Simulation summary

* solid Mg2(hmds)2(C7H12N3)2 (C7H12N3 has SMILES C1CN=C2[N-]CCCN2C1), molecular crystal, space group Pbca, 4 formula units per primitive cell, an ordered model of a disordered crystal: rev-vdW-DF2 mean Mg-N bond length 2.095 Å, mean bridged Mg-Mg distance 2.908 Å, shortest intermolecular H-H contact 2.06 Å, shortest intermolecular C-H contact 2.74 Å, shortest intermolecular N-H contact 2.90 Å, shortest intermolecular Mg-C contact 4.21 Å